{"compound": "AuSb2O6", "space_group": "P21/c", "system": "197Au Mössbauer effect", "method": "r2SCAN", "quadrupole splitting (Au) [mm/s]": -1.73, "field gradient Vzz (Au) [×10²¹ V/m²]": -16.2, "field gradient's asymmetry (Au)": 0.24}
{"compound": "Ni6IrZn", "space_group": "P4/mmm", "system": "193Ir Mössbauer spectrum", "method": "r2SCAN", "quadrupole splitting (Ir) [mm/s]": -0.14, "field gradient Vzz (Ir) [×10²¹ V/m²]": -0.93, "field gradient's asymmetry (Ir)": 0.00}